Calculations on Li2YbGdF8 [I-4, tetragonal] with r2SCAN0 (remark: 4f levels left out) yield a computed band gap of 11.37 eV.